Formula, Space group, System, Functional, Remark, Result
amorphous ternary oxide containing gallium and zinc in a mole ratio of 5 to 1, -, "O atom (bonded to 3 Ga; 3.84 Å from the defect) at interstitial H (charge +1; as a hydroxyl; nearest metals Ga at 2.3 Å, Zn at 2.4 Å, Zn at 2.8 Å, Ga at 3.0 Å and Ga at 3.3 Å)", HSE06 on r²SCAN geometries, such values missed their lab check; a learned potential made the glass, quadrupole coupling C_Q of ¹⁷O 5.94 MHz
rutile titanium dioxide, P4₂/mnm, "vacancy on the O sublattice, charge 0, spin 1, about C1 symmetry, nucleus: O with 3 Ti at 1.87 to 2.00 Å, 9.32 Å from the atom with the most spin", PBEsol on HSE06 geometries, "the sign means little, as η is near 1", quadrupole coupling eQVzz/h of ¹⁷O -1.13 MHz